Computed values

Hf₂ZrTiO₈ (P-4m2) was studied in LDA (remark: doubtful), where its longest distance from Zr to its first shell of neighbours equals 2.152 Å.

ordered Hf₀.₅Zr₀.₅N (C2/m) ((010)-plane biaxial strain: +0.8%) was studied in PBEsol, where its longest distance from Zr to its first shell of neighbours equals 2.310 Å and its strain normal to the (010) plane equals -0.533 %.

ordered Hf₀.₅Zr₀.₅O₂ (P2₁/c) ((001)-plane biaxial strain: -3%) was studied in PBEsol, where its longest distance from Zr to its first shell of neighbours equals 2.101 Å and its strain normal to the (001) plane equals 2.537 %.

Within PBEsol, ZrO₂ (Pca2₁) ((001)-plane biaxial strain: -1.5%) is found to have a longest distance from Zr to its first shell of neighbours of 2.229 Å and a strain normal to the (001) plane of 1.053 %.

Within PBE, Ba₄HfZrTi₂O₁₂ (Amm2) ((100)-plane biaxial strain: -2%) is found to have a longest distance from Zr to its first shell of neighbours of 2.163 Å and a strain normal to the (100) plane of 1.284 %.

Within LDA, ZrTiO4 (P21) (+3% uniaxial strain along [010]) is found to have a longest distance from Zr to its first shell of neighbours of 2.203 Å and a mean transverse strain of -1.282 %.

Within PBEsol, Nb₃ZrCN₃ (Pm) ((001)-plane biaxial strain: +1.2%) is found to have a longest distance from Zr to its first shell of neighbours of 2.298 Å and a strain normal to the (001) plane of -0.660 %.

Within PBE, ZrTa2TiSi4 (Pmm2) (-0.75% uniaxial strain along [010]) is found to have a longest distance from Zr to its first shell of neighbours of 3.057 Å and a mean transverse strain of 0.273 %.

ordered Hf₀.₇₅Zr₀.₂₅O₂ (Pmm2) ((100)-plane biaxial strain: +1.2%) was studied in PBE, where its longest distance from Zr to its first shell of neighbours equals 2.086 Å and its strain normal to the (100) plane equals -0.941 %.

HfZrCoP (P2₁/m) (-2.25% uniaxial strain parallel to [100]) was studied in PBE, where its longest distance from Zr to its first shell of neighbours equals 2.816 Å and its mean transverse strain equals 0.681 %.

Within PBE+D3(BJ), ZrTiSe4 (P2/m) (-3% biaxial strain in the (100) plane) is found to have a longest distance from Zr to its first shell of neighbours of 2.644 Å and a strain normal to the (100) plane of 1.463 %.

Within PBEsol, Zr₃N₂O₃ (Cmcm) is found to have a longest distance from Zr to its first shell of neighbours of 2.308 Å.

Within PBEsol, ZrNiSi₂ (Pmn2₁) ((001)-plane biaxial strain: -1%) is found to have a longest distance from Zr to its first shell of neighbours of 3.407 Å and a strain normal to the (001) plane of 0.908 %.

Within r2SCAN, ZrTi3Si4 (Cmc21) (-1.5% biaxial strain in the (100) plane) is found to have a longest distance from Zr to its first shell of neighbours of 2.809 Å and a strain normal to the (100) plane of 1.057 %.

Hf₂ZrNbO₈ (Pmm2) was studied in PBEsol, where its longest distance from Zr to its first shell of neighbours equals 2.072 Å.

Within PBEsol, SrZrO3 (Pnma) (-0.75% uniaxial strain along [010]) is found to have a longest distance from Zr to its first shell of neighbours of 2.100 Å and a mean transverse strain of 0.184 %.

Within r2SCAN, Co₆HfZr₂Si₆ (C2/m) ((001)-plane biaxial strain: -0.8%) is found to have a longest distance from Zr to its first shell of neighbours of 3.043 Å and a strain normal to the (001) plane of 0.499 %.

Pb₂HfZrO₆ (P4/mmm) was studied in LDA (remark: doubtful), where its longest distance from Zr to its first shell of neighbours equals 2.063 Å.

Hf₂ZrRuN₄ (Pmmm) ((001)-plane biaxial strain: -1.6%) was studied in r2SCAN, where its longest distance from Zr to its first shell of neighbours equals 2.246 Å and its strain normal to the (001) plane equals 1.299 %.

Within PBE+D3(BJ), WZrS2Te2 (Pm) (+0.8% uniaxial strain along [010]) is found to have a longest distance from Zr to its first shell of neighbours of 2.528 Å and a mean transverse strain of -0.167 %.

Within PBEsol, Zr2TaCo2Si3 (Cmc21) is found to have a longest distance from Zr to its first shell of neighbours of 3.379 Å.

Within PBEsol, Pb2ZrTiO6 (Pmm2) (+1.5% uniaxial strain along [100]) is found to have a longest distance from Zr to its first shell of neighbours of 2.264 Å and a mean transverse strain of -0.570 %.

Zr₂NbRu₃Si₃ (Amm2) was studied in PBEsol, where its longest distance from Zr to its first shell of neighbours equals 3.018 Å.

Hf₂ZrWC₄ (C2/m) ((100)-plane biaxial strain: -0.5%) was studied in r2SCAN, where its longest distance from Zr to its first shell of neighbours equals 2.300 Å and its strain normal to the (100) plane equals 0.301 %.

ZrTi₂O₆ (C2) ((100)-plane biaxial strain: -0.75%) was studied in PBEsol, where its longest distance from Zr to its first shell of neighbours equals 1.957 Å.

ZrPtSi₂ (Pmn2₁) ((001)-plane biaxial strain: -3%) was studied in PBEsol, where its longest distance from Zr to its first shell of neighbours equals 3.545 Å and its strain normal to the (001) plane equals 3.712 %.

Co₄HfZrSi₄ (Cmmm) (-3% uniaxial strain parallel to [010]) was studied in PBE, where its longest distance from Zr to its first shell of neighbours equals 3.004 Å and its mean transverse strain equals 0.995 %.

ZrW₂Mo (P2/m) (P = 20 GPa) was studied in PBE, where its longest distance from Zr to its first shell of neighbours equals 2.760 Å and its change in volume equals -7.539 %.

Within PBEsol, HfZrTi₂O₈ (Pm) (-1% uniaxial strain parallel to [001]) is found to have a longest distance from Zr to its first shell of neighbours of 2.105 Å and a mean transverse strain of 0.423 %.

MgZrO₃ (Cm) ((001)-plane biaxial strain: -1.2%) was studied in r2SCAN, where its longest distance from Zr to its first shell of neighbours equals 2.288 Å and its strain normal to the (001) plane equals 1.083 %.

Within r2SCAN, Zr₃GeO₈ (Pmmm) (+2% uniaxial strain parallel to [010]) is found to have a longest distance from Zr to its first shell of neighbours of 2.173 Å and a mean transverse strain of -0.306 %.

Within PBEsol, ZrSnSi2O8 (Immm) is found to have a longest distance from Zr to its first shell of neighbours of 2.094 Å.